Task: estimate the GGA-PBE result for intermetallic MoAl₂ in P6/mmm.
Answer: DOS within ~0.2 eV of EF 0.606 states/eV per atom